At the hybrid DFT (HSE06) level, a Pt_Cu center in chalcostibite copper antimony disulfide (Pnma) (1 in 8) (remark: doubtful: it includes the strain energy of another functional's geometry) shows a substitution energy of 1.20 eV.
According to PET-MAD-S 1.6 (machine-learned potential), a Sn_As center (next to 3 As, 2 Mo and 1 V) in VMoAs4 (Cm) (1 in 24) has a substitution energy of 0.96 eV.
At the DFT (LDA) level, a Mo_Zr center in Zr2Zn3In3 (Pmmm) (1 in 8) (remark: doubtful: it includes the strain energy of another functional's geometry) shows a substitution energy of 2.15 eV.
At the r2SCAN+SOC level, Ir substituting for Nb (site 1 of 3) in Nb5Si3 (Fmmm) (1 in 20) (remark: doubtful: it includes the strain energy of another functional's geometry) shows a substitution energy of 0.44 eV.
According to hybrid DFT (HSE06), a Si_Ge center (next to 4 Ir and 5 Ni) in IrNi3Ge2 (Pmc2_1) (1 in 8) has a substitution energy of -0.96 eV.
At the hybrid DFT (HSE06) level, a Si_Ge center in ThFe2Ge2 (I4/mmm) (1 in 10) shows a substitution energy of -0.60 eV.
At the hybrid DFT (HSE06) level, a Ga_Ge center in CaNiGe (P4/nmm) (1 in 8) shows a substitution energy of 0.29 eV.
According to hybrid DFT (HSE06), a Ga_B center in AlB2-type zirconium diboride (1 in 16) has a substitution energy of 2.92 eV.
According to DFT (r2SCAN), a Pb_Cu center in K2CuNiF6 (I4/mmm) (1 in 4) (remark: doubtful) has a substitution energy of -0.83 eV.
According to r2SCAN+SOC, a Cd_Ag center (4-fold site) in Sr2Ag3ZnAl4 (C222) (1 in 9) (remark: doubtful: it includes the strain energy of another functional's geometry) has a substitution energy of 0.06 eV.
According to hybrid DFT (HSE06), a Cd_Ga center in V4GaC2 (Cmcm) (1 in 6) (remark: doubtful: it includes the strain energy of another functional's geometry) has a substitution energy of 2.13 eV.
According to vdW-DF-cx, a Zr_La center in La2RuNi3 (R-3m) (1 in 8) (remark: doubtful: it includes the strain energy of another functional's geometry) has a substitution energy of -0.26 eV.
According to vdW-DF2, an In_Si center (site 1 of 6) in Si3C2Ge (P1) (1 in 12) (remark: doubtful: it includes the strain energy of another functional's geometry) has a substitution energy of 1.98 eV.
At the DFT (r2SCAN) level, a Ca_La center in La3ZnAlS7 (P6_3) (1 in 12) shows a substitution energy of 2.78 eV.
At the PET-MAD-S 1.6 (machine-learned potential) level, a Cu_Ag center in SrAu2Ag2 (I4/mmm) (1 in 10) shows a substitution energy of 0.39 eV.
According to DFT-PBEsol, a S_N center in Hf3Zn3N (Fd-3m) (1 in 4) has a substitution energy of 1.54 eV.